Computed values

When the reaction O-AlEt2* + N2O → O-AlEt(OEt)* + N2 (oxidant's insertion; following O-H* + AlEt3 → O-AlEt2* + C2H6; the grafted Al is bonded to one O and one OH of the surface) on hydroxylated α-cristobalite SiO₂(101) (single silanols, 4.9 OH/nm²) (A_cell = 1.63 nm²) is calculated with transition-state theory on rev-vdW-DF2//r2SCAN+rVV10 (remark: not checked against measurements), the log10 k for the surface reaction of the adsorbed reactant (k in s⁻¹, 300 °C) is 0.9 and the log10 k for the surface reaction of the adsorbed reactant (k in s⁻¹, 400 °C) is 2.6.